| compound | symmetry | system | method | remark | result |
|---|---|---|---|---|---|
| AuGaTe2 | No. 129 | - | DFT-PBE | doubtful | near-Fermi-level density of states (DOS, window half-width ≈ 0.2 eV) 0.376 states/eV per atom |
| alpha-CsPbCl3 | - | +1.6% biaxial strain in the (001) plane | WC | - | computed direct gap E_g,dir 2.017 eV |
| wolframite-type ScNbO4 | No. 13 | -1% biaxial strain in the (001) plane | DFT-PBEsol | - | V/N 11.4 Å³/atom |
| Pb2TiTaO6 | P4/mmm | +1.6% uniaxial strain along [110] | DFT-PBE | doubtful | highest spin moment of any atom 0.343 Bohr magnetons |
| CuO | - | sheet | rSCAN | - | near-Fermi-level density of states (DOS, window half-width ≈ 0.4 eV) 0.426 states/eV per atom |
| Mg2ZnO3 | No. 156 | -0.8% biaxial strain in the (0001) plane | DFT (LDA) | - | unit-cell edge length a 3.213 Å; unit cell dimension c 15.31 Å; density 3.930 g/cc; average nearest-neighbour interatomic distance 1.947 Å; shortest bond length from O to its first coordination sphere 1.937 Å; largest O–ligand distance in the first coordination shell 1.966 Å |
| Sr2PbTiO6 | No. 38 | - | DFT (LDA) | - | V/N 13.6 Å³/atom |
| Ag5NiSn2 | No. 25 | - | DFT-PBE | - | near-Fermi-level density of states (DOS, window half-width ≈ 0.2 eV) 0.333 states/eV per atom |
| Cs2Te3 | No. 36 | - | GLLB-SC | - | computed direct gap E_g,dir 1.447 eV |
| WMo2GeSi5 | No. 8 | -3.6% uniaxial strain along [010], other dimensions held | DFT (LDA) | - | computed VBM–CBM gap 0.00 eV |
| L21 MnFe2Al | - | - | DFT-PBEsol | not the ground state | near-Fermi-level density of states (DOS, window half-width ≈ 0.2 eV) 0.504 states/eV per atom; average Fermi velocity 1.124 10⁵ m/s; spin polarization near E_F 78.87 %; highest spin moment of any atom 2.191 Bohr magnetons |
| RuCoNi | No. 8 | -1.2% biaxial strain in the (100) plane | SevenNet-0 (machine-learned potential) | - | total energy per atom referenced to zero strain 1.884 meV atom⁻¹; average in-plane stress (tensile positive) -2.139 GPa |